Simulation summary

With r2SCAN+U, we obtain for W3Ni2K8O16 in C2 a calculated energy gap of 2.0 eV.
Calculations on BiNiCa in Pnma (spin polarisation off) with r2SCAN yield a calculated energy gap of 0.0 eV.
With HSE06, we obtain for Cs2AgLuCl6 in Fm-3m a calculated energy gap of 5.2 eV.
Calculations on Pd7Mg4As6 in Im-3m with r2SCAN yield a calculated energy gap of 0.0 eV.
Calculations on RbAu in Pm-3m with DD-r2SCANH with spin-orbit coupling yield a calculated energy gap of 0.8 eV.
Calculations on Tl2Ge2Se5 in C2/c with HSEsol yield a calculated energy gap of 2.1 eV. Experiment gives Tl2Ge2Se5 (monoclinic) a band gap of 2.0 eV.
With r2SCAN+U, we obtain for Co3Ba4O9 in Imm2 a calculated energy gap of 1.4 eV.
Calculations on Ba2AuBi6 in Fm-3m with r2SCAN yield a calculated energy gap of 0.0 eV.